Li3In3Sn5(10-10) (No. 186) | r2SCAN+rVV10 | E_surf 0.57 J/m²
Ti3BO(111) (No. 62) | r2SCAN meta-GGA | E_surf 2.50 J/m²
Cu2ZnCr8TiS16(110) (No. 115) | r2SCAN meta-GGA | E_surf 0.64 J/m²
TcSi2(110) (No. 139) | r2SCAN meta-GGA | E_surf 0.61 J/m²
ScBeCF(20-21) (No. 186) | r2SCAN meta-GGA (remark: may be polar) | E_surf 1.53 J/m²
Rb2ScInF6(110) (No. 225) | r2SCAN meta-GGA (remark: perhaps lowered by a distortion) | E_surf 0.13 J/m²
Be4Ni3Al5O16(10-1) (No. 12) | r2SCAN meta-GGA | E_surf 1.63 J/m²
L21 Fe2VSi(331) | r2SCAN meta-GGA | E_surf 2.63 J/m²